Crystal  System  Method  Remark  Zn 2p3/2 binding energy (referenced to the vacuum level of the adsorbate-free surface, calibrated to one measured line) [eV]
hydroxyl-covered wurtzite-type ZnO(0001) bearing 5.6 bridge-bonded OH groups per square nanometer  surface Zn atom (bonded to 4 O; 1.3 Å below the adsorbate-free surface's top heavy atom; Zn-O 1.93 to 2.02 Å) beside reacted SiH4 (split into SiH3 (on O) and H (on Zn)), 0.92 nm⁻² coverage  HSE06 ΔSCF on r2SCAN+rVV10 geometries  its lab check passed, but had no case like this; the slab has an unscreened polarization field; the slab's own field lowers the top's lines by roughly 0.2 eV against the substrate's; its calibration, in a metal, may not carry over; other products may be lower  1024.10